Calculated properties

1. (2×2)-O_hcp/Ru(0001) at θ_O = 0.25, surface Ru atom (bonded to H, O and 9 Ru; 1.2 Å below the adsorbate-free surface's top heavy atom; one of 2 alike) beside reacted SiH2(NEt2)2 (split into C8H20N2Si (on O and Ru) and 2 × H (on Ru)), surface coverage 0.57 nm⁻²: PBEsol ΔSCF on r2SCAN+rVV10 geometries (remark: its lab check passed, but had no case like this; other products may be lower) Ru 3d5/2 core-level binding energy relative to E<sub>F</sub> (calibrated against one experimental peak) 280.01 eV, ΔBE(Ru 3d5/2) vs. the substrate peak 0.02 eV